First-principles data

## 2H-Au(0001), 17.1 Å thick layer
EAM (force field) results
surface energy σ: 0.8 J/m2
experiment: Au (Fm-3m): mean surface energy 1.4 J/m² (solid-vapor)

## L11 NiCu(11-20), 7.4 Å thick layer
GGA-PBE results
remark: doubtful: it includes the strain energy of another functional's geometry
surface energy σ: 2.0 J/m2

## A-type La2O3(0001), 12.4 Å thick layer
GGA-PBE results
surface energy σ: 0.6 J/m2

## TiWRu2 in P4/mmm, (110) surface, 10.4 Å film
GGA-PBEsol results
surface energy σ: 2.7 J/m2

## Cu-Zr compound CuZr2 in C2/m, #12, (110) face, 9.0 Å thick layer
GGA-PBEsol results
surface energy σ: 1.9 J/m2

## MgZnTe2 (magnesium zinc telluride) in P3m1, #156, (11-20) face, 8.9 Å thick layer
PET-MAD-S 1.6 (machine-learned potential) results
surface energy σ: 0.3 J/m2

## HfZrO4 (hafnium zirconium oxide) in Cmmm, #65, (100) face, 3.4 Å thick layer
AM05 results
remark: doubtful: it includes the strain energy of another functional's geometry
surface energy σ: 2.1 J/m2

## Ru2PSb in Pmn21, (100) surface, 7.9 Å film
r²SCAN results
remark: doubtful: it includes the strain energy of another functional's geometry
surface energy σ: 1.3 J/m2

## α-Zr(0001) in P63/mmc, #194, 7.7 Å thick layer
GGA-PBE results
surface energy σ: 1.6 J/m2
experiment: Zr (α (hcp), P63/mmc): mean surface energy 1.9 J/m²

## Ag-Al compound AgAl5 in C2/m, #12, (100) face, 21.0 Å thick layer
EAM (force field) results
surface energy σ: 1.0 J/m2

## Al3In in I4/mmm, (100) surface, 4.2 Å film
GGA-PBEsol results
surface energy σ: 0.8 J/m2

## TaIrSi (tantalum iridium silicide) in Pnma, #62, (010) face, 3.8 Å thick layer
GGA-PBEsol results
surface energy σ: 2.8 J/m2

## TiSiO4(010) in Cmmm, #65, 6.2 Å thick layer
MACE-MPA-0 (machine-learned potential) results
surface energy σ: 0.6 J/m2

## Co-Pd compound Co6Pd in C2/m, #12, (100) face, 8.4 Å thick layer
MACE-MPA-0 (machine-learned potential) results
surface energy σ: 2.2 J/m2

## ZrTiO4 (zirconium titanium oxide) in Pc, #7, (010) face, 14.9 Å thick layer
GGA-PBEsol results
surface energy σ: 1.1 J/m2

## Si2CGe(11-20) in R3m, #160, 3.6 Å thick layer
PW91 results
remark: doubtful: it includes the strain energy of another functional's geometry
surface energy σ: 0.8 J/m2